Computed values

GaAlBAs3 (Cm) by DFT (PBEsol) -> ΔH_f -0.15 eV per atom